Simulation summary

r²SCAN+U gives Cu5MnSc6O13 in P-6m2 (remark: the magnetic order is undecided) a max. atomic moment of 3.11 Bohr magnetons and a spontaneous magnetization of 0.00 T.

r2SCAN meta-GGA predicts that Sc8CrCo15 in R-3m has a max. atomic moment of 2.52 Bohr magnetons, a spontaneous magnetization of 0.68 T, an abs((N_↑ − N_↓)/(N_↑ + N_↓)) at E_F of 52 % and an energy by which FM order is favored over the best competing order of 33 meV per magnetic atom.

r2SCAN meta-GGA gives LaCrMoN4 in Imm2 a max. atomic moment of 2.19 Bohr magnetons, a spontaneous magnetization of 0.00 T, an abs((N_↑ − N_↓)/(N_↑ + N_↓)) at E_F of 0.00 % and an energy by which FM order is favored over the best competing order of -68.4 meV per magnetic atom.

r2SCAN meta-GGA gives Na2Zr2Sb2O in I4/mmm a max. atomic moment of 0.19 Bohr magnetons, a spontaneous magnetization of 0.00 T, an abs((N_↑ − N_↓)/(N_↑ + N_↓)) at E_F of 0.00 % and an energy by which FM order is favored over the best competing order of -9 meV per magnetic atom.

r²SCAN+U predicts that flinkite (Mn3(AsO4)(OH)4) has a max. atomic moment of 4.23 Bohr magnetons, a spontaneous magnetization of 0.00 T and an energy by which FM order is favored over the best competing order of -8 meV per magnetic atom.

r²SCAN+rVV10 predicts that Cr2SnTe5 in Cmcm has a max. atomic moment of 3.02 Bohr magnetons, a spontaneous magnetization of 0.28 T, an abs((N_↑ − N_↓)/(N_↑ + N_↓)) at E_F of 32 % and an energy by which FM order is favored over the best competing order of 14 meV per magnetic atom.

r2SCAN meta-GGA predicts that CoBe3 in Fm-3m (remark: the magnetic order is undecided) has a max. atomic moment of 0.29 Bohr magnetons, a spontaneous magnetization of 0.00 T, an abs((N_↑ − N_↓)/(N_↑ + N_↓)) at E_F of 0.00 % and an energy by which FM order is favored over the best competing order of -1 meV per magnetic atom.

r2SCAN meta-GGA gives YCr in P4/nmm a max. atomic moment of 3.10 Bohr magnetons, a spontaneous magnetization of 0.06 T and an abs((N_↑ − N_↓)/(N_↑ + N_↓)) at E_F of 38 %.